DFT results

| Crystal | Symmetry | Case | Theory | Remark | Result |
|---|---|---|---|---|---|
| YScCu | - | (110) thin film, thickness ≈ 12 Å, indices referred to the ordered cell, Ag substituted for the outermost Cu | GGA-PBEsol | - | computed band-gap energy 0.00 eV |
| Ag2CuSnTe4 | I-42m | (100) surface, 9.2 Å film | LDA | doubtful: it includes the strain energy of another functional's geometry | surface energy γ 0.61 J/m^2 |
| Ba₂Au₄ZnGe₃ | P-4m2 | neutral vacant gold site (site 1 of 3), simulation box of 30 atoms | HSE | - | DOS within ~0.4 eV of E_F 0.359 states/eV per atom |
| ZrHf₂SeS₅ | Cm | - | rev-vdW-DF2 | - | harmonic mean of the directional hole effective masses 0.648 m0; polycrystalline shear modulus in the Voigt-Reuss-Hill approximation 26.10 GPa; Hill Young's modulus E_H 63.35 GPa; highest Γ-point phonon frequency of the simulation cell 315.7 1/cm; energy relative to the composition-weighted average of ZrHf₂Se₆ and ZrHf₂S₆ in their P-31m forms 1.401 meV/atom; VRH Poisson's ratio 0.214 |